Simulation summary

| formula | space group | theory | mean hole mass in HSE06 [mₑ] |
|---|---|---|---|
| Cd2F4Sb2Sr3 | #139 | HSE06 with spin-orbit coupling where it matters, averaged at 300 K, over all directions | 0.36 |